Computed values

RbSnCl3 (space group P21/m), (100) surface, 11.0 Å film by r2SCAN → valence band maximum below the vacuum level 6.21 eV
tetragonal AuAg₂S₂ (space group I4/mmm), Se substituting for S, substitution level 1/10 by HSE06+D3(BJ) → substitution energy E_sub 0.16 eV
tetragonal ZrPdIn₂ (space group P4/mmm) by HSE06 → calculated band gap Eg 0.00 eV
rhombohedral MgCr₃VS₈ (space group R3m), Sn substituting for Cr, substitution level 1/6 by TM → net spin magnetic moment per cell 16 μ_B, maximum site-projected spin moment 2.845 μ_B
(100)-oriented tetragonal LaIrSn₃ surface (space group I4mm), 4.8-Å-thick slab by r2SCAN → WF 4.07 eV
(110)-oriented tetragonal NbPdGa surface (space group I4mm), 8.2-Å-thick slab by r2SCAN → specific surface energy 1.83 J/m²
monoclinic titanium orthosilicate (space group P2₁/c) by LDA → calculated lowest direct bandgap 1.421 eV
(11-20)-oriented rhombohedral Cu₇Al surface (space group R-3m), 3.9-Å-thick slab by LDA → density of states within about 0.2 eV of the Fermi energy 0.359 states/eV per atom
PtPd4Ni4 (space group I4/mmm) by PET-OMat-S (machine-learned potential) → ΔEf 0.00 eV per atom
monoclinic Pt₇Ag₅ (space group P2/m) by PET-OMAD-S (machine-learned potential) → incompressibility 191 GPa
Hf₂TiSe₆, 2D form by r2SCAN → a-axis length 6.427 Å, thickness between the outermost atoms 3.076 Å
tetragonal TiNbPdZn (space group P4mm) by PET-OMAD-S (machine-learned potential) → frequency of the lowest Γ-point optical mode (negative values denote imaginary frequencies) 99.83 cm-1